With HSE06, we obtain for CsYZnSe3 in Cmcm (on the lattice of CsYCdSe3) a computed minimum direct band gap of 3.156 eV. When unstrained CsYZnSe3 (orthorhombic, Cmcm) is measured, the band gap is 2.29 eV (single crystal, (001) face).

Calculations on beta-Al2TiO5 in Cmcm with HISS yield a computed minimum direct band gap of 5.804 eV.

With PBEsol, we obtain for orthorhombic BaCd₂F₆ in Immm, no. 71 a computed minimum direct band gap of 3.726 eV.

Calculations on rhombohedral ordered AlP₀.₂As₀.₈ in R3m, no. 160 (in the Ga₅PAs₄ lattice) with HSE06 yield a computed minimum direct band gap of 2.884 eV.

Calculations on tetragonal InAsO₄ in I4₁/a, no. 88 with GW (G0W0 from HSE06) yield a computed minimum direct band gap of 4.330 eV.

With HSE06, we obtain for cubic double perovskite Sr₂AlNbO₆ (under uniaxial strain of +4.5% in the [111] direction, other dimensions fixed) a computed minimum direct band gap of 4.309 eV.

With PBE0, we obtain for orthorhombic SiC in Imm2, no. 44 ((010) plane strained biaxially by +2.25%, remaining dimensions unchanged) a computed minimum direct band gap of 3.309 eV. In the lab, unstrained SiC (3C, F-43m) shows a smallest direct gap of 6.0 eV (298 K).

With HSE06, we obtain for trigonal ordered Hg₀.₁₂₅Zn₀.₈₇₅Te in P3m1, no. 156 a computed minimum direct band gap of 1.395 eV.

Calculations on tetragonal BeHgS₂ in P-4m2, no. 115 (-2.25% axial strain in the [001] direction) with HSE06 yield a computed minimum direct band gap of 2.057 eV.

With SCAN, we obtain for Al3PAs2 in P3m1 (+2% uniaxial strain along [1-100], other dimensions held) a computed minimum direct band gap of 2.502 eV.

Calculations on orthorhombic FrPtH in Cmcm, no. 63 with BEEF-vdW yield a computed minimum direct band gap of 0.617 eV.

With HSE12s, we obtain for orthorhombic BeCd₂HgSe₄ in Pmm2, no. 25 a computed minimum direct band gap of 1.397 eV.

Calculations on rhombohedral ordered Mg₀.₂₅Zn₀.₇₅Se₀.₇₅Te₀.₂₅ in R3m, no. 160 with GW (G0W0 from r²SCAN) yield a computed minimum direct band gap of 2.019 eV.

Calculations on cubic BaSrScAsO₆ in F-43m, no. 216 with MS-B86bl yield a computed minimum direct band gap of 3.195 eV.

With HSEsol, we obtain for rhombohedral CsLaTeSe in R3m, no. 160 a computed minimum direct band gap of 2.832 eV.

Calculations on alpha-AgGaO₂ (-1% axial strain in the [0001] direction) with r²SCAN+D4 yield a computed minimum direct band gap of 2.477 eV. In experiments on unstrained AgGaO2 (β, Pna21), the band gap is 2.1 eV.